First-principles data

compound; case; functional; remark; result
individual Bi atom on a substrate-free, vacancy-free h-BN single layer; -; RPBE on r2SCAN+rVV10 geometries; the same calculation in r2SCAN+rVV10 missed its lab check; "binding strength at the deepest site, measured from the isolated atom (positive if bound) -0.12 eV; ΔETS for atom permeation, referenced to the gas-phase atom 10.38 eV"
baddeleyite (zirconium oxide); F_O–Hᵢ complex, charge +1, spin 1/2, on the O site with 3 Zr at a mean 2.09 Å, about C1 symmetry, nucleus: Zr with 7 O at 2.08 to 2.25 Å, 3.25 Å from the atom with the most spin; r2SCAN on HSE06 geometries; this charge is never the stable one; Voronoi spin population of the atom 0.127 electrons
polar orthorhombic (Pca21) HfO₂ with Sr on 6.25% of the cation sites and compensating vacancies on 3.12% of the O sites, with the dopants filling adjacent cation planes in turn, normal to the polar phase's b axis; stress-free, Hf30Sr2O62 cell, single domain, axis 1 the long one and 3 along the polarization as counted from fluorite; DFT (LDA); not checked against measurements; "d33 piezoelectric coefficient -1.7 pm/V; d31 piezoelectric coefficient -2.0 pm/V; d32 piezoelectric coefficient -2.0 pm/V; d15 piezoelectric coefficient -3.2 pm/V; d24 piezoelectric coefficient 6.1 pm/V; effective thin-film piezoelectric constant d33,f, clamped in plane, along c -2.99 pm/V"
single Ir adatom at an W-substituted B-type step of Ir(111), with every second edge atom replaced by W; -; transition-state theory on r2SCAN+rVV10; "this method missed its lab check on barriers; the added element's arrangement is assumed"; "adatom jump rate per path on the terrace at 25 °C 1600 s⁻¹; adatom jump rate per path on the terrace at 100 °C 110000 s⁻¹; adatom jump rate per path on the terrace at 250 °C 1.5e+07 s⁻¹; adatom jump rate per path on the terrace at 400 °C 2.2e+08 s⁻¹"
InGaZnO₄ with an amorphous structure; "In atom (bonded to 5 O; 2.69 Å from the defect) at interstitial H (charge +1; as a hydroxyl; nearest metals Ga at 2.5 Å, In at 2.7 Å, In at 2.8 Å, Ga at 3.1 Å and In at 3.1 Å)"; HSE06 on r2SCAN geometries; "such values missed their lab check, which had only other elements; a learned potential made the glass"; ¹¹⁵In quadrupole coupling C_Q (eQV_zz/h) -158 MHz
an O vacancy near the interface of amorphous HfO2 on amorphous InGaZn4O7; 1.8 Å into the amorphous InGaZn4O7 from interface 1, total charge +1, reaction: H in the O vacancy → the vacancy + H on a nearby anion; HISS + transition-state theory with a kT/h prefactor; "one path at one site in one model; more than one step, with one saddle converged; the products have a lower arrangement; not checked against measurements"; "log10 of the reverse-reaction rate per second with zero-point vibrational energy correction, 125 °C 1.5; log10 of the reverse-reaction rate per second with zero-point vibrational energy correction, 400 °C 6.4"
bare Ru(0001); Al atom (bonded to O and 2 C, and to 3 Ru of the surface) of intact adsorbed AlMe2(OiPr), coverage 0.99 per nm²; r2SCAN ΔSCF on r2SCAN+rVV10 geometries; "its lab check passed, but had no case like this; its calibration, in a metal, may not carry over; at best metastable, as a reacted form is lower"; Al 2p3/2 BE (vs. EF, one-point calibration to experiment) 72.85 eV
amorphous-phase HfO₂; reaction Hf-O + CH3OH → Hf-OCH3 + H-O of one molecule with one Hf-O bond, at one 2.17 Å bond picked as typical, with the attacked Hf bonded to 7 O, and the leaving O to 4 Hf at angles of 101°, 106° and 130° to the bond, at the transition state; r2SCAN+rVV10; "a learned potential made the glass; the attacked bond doesn't fully break; a higher saddle may lie on the way"; "net Bader charge of the hafnium atom under attack 2.64 e; partial charge (Bader) on the leaving O -1.32 e; Bader charge q of the O from the incoming molecule -1.20 e; QTAIM charge of the transferred H atom 0.60 e"